At the r²SCAN ΔSCF on r²SCAN+rVV10 geometries level, an N atom (bonded to 2 C and Mo; 1.8 Å above the adsorbate-free surface's top heavy atom) of intact adsorbed Mo(NMe2)4 on a-Si3N4 with 4.3 NH2 sites and 4.3 NH sites per nm² of surface (coverage 0.86 per nm²) (remark: its lab check passed, but had no case like this; one small patch, and a learned potential made the glass; the surface is metastable, as it has a lower form; partly dissociated, with a bond stretched by over 18%; a bond of the surface opens) shows a core-level N 1s binding energy (from the vacuum level of the adsorbate-free surface, calibrated to one measured line) of 402.60 eV, a core-level N 1s binding-energy shift (relative to the substrate's own line) of 1.58 eV, an initial-state part of the N 1s shift (relative to the substrate's own line) of 1.72 eV and a final-state (screening) part of the N 1s shift (relative to the substrate's own line) of -0.14 eV.

According to PBEsol ΔSCF on r²SCAN+rVV10 geometries, an N atom (bonded to H and 2 C; donating an H bond to F) of intact adsorbed imidazole on a-SiO2 (4.1 F/nm²) (coverage 0.69 per nm²) (remark: its lab check passed, but had no case like this; one small patch, and a learned potential made the glass; the surface is metastable, as it has a lower form) has a core-level N 1s binding energy (from the vacuum level of the adsorbate-free surface, calibrated to one measured line) of 407.76 eV.

At the HSE06 ΔSCF on r²SCAN+rVV10 geometries level, an N atom (in C8H25N4Sn; bonded to H, 2 C and Sn; donating an H bond to O) of reacted Sn(NMe2)4 (turned into C8H25N4Sn (with H from the slab, on Hf and O)) on hydroxylated (-111) surface of monoclinic HfO2 with 2.3 terminal and 2.3 bridging OH groups per nm² (coverage 0.76 per nm²) (remark: its lab check passed, but had no case like this; other products may be lower) shows a core-level N 1s binding energy (from the vacuum level of the adsorbate-free surface, calibrated to one measured line) of 404.87 eV.

According to r²SCAN ΔSCF on r²SCAN+rVV10 geometries, an N atom (bonded to 2 C and Si, and to Ru of the surface; one of 3 alike) of intact adsorbed SiH(NMe2)3 on clean Ru(0001) surface (coverage 0.99 per nm²) (remark: its lab check passed, but had no case like this; at best metastable, as a reacted form is lower) has a core-level N 1s binding energy (from the Fermi level, calibrated to one measured line) of 399.68 eV.